Computed values

crystal	case	method	minimum S–W separation [Å]	Bader partial charge on the S solute [e]	solute-induced expansion normal to the boundary (relative to the clean boundary) [Å]
S at the Σ3 (111)[1-10] symmetric tilt grain boundary in bcc W	interstitial segregant, 2.87 atoms/nm² of boundary	r2SCAN	2.26	-1.24	0.22